At the transition-state theory on ωB97M-V//r2SCAN+rVV10 level, H2 adsorbed on a full inhibitor layer of ethanethiol (bound by EtSH + OH* → C2H5S* + H2O; 4.5 per nm²) on amorphous Al2O3 with 7.2 OH per nm² (1.11 nm² cell, gas at 10 Pa) (remark: r2SCAN+rVV10 missed its lab check on layers' densities and losses; one patch of a glass that a learned potential made; the slab has a lower form) shows a log10 of the equilibrium fractional coverage by the intact molecule, ignoring reactions (250 °C) of -7.7.

According to transition-state theory on optB88-vdW//r2SCAN+rVV10, MoO2Cl2 adsorbed on a full inhibitor layer of 1,2,4-triazole (bound by triazole → C2H3N3*; 2.6 per nm²), less one molecule per cell, on clean (110) surface of molybdenum (supercell area 1.54 nm², p_gas = 10 Pa) (remark: not checked against measurements; with estimated vibrations) has a log10 of the equilibrium fractional coverage by the intact molecule, ignoring reactions (400 °C) of 0.0.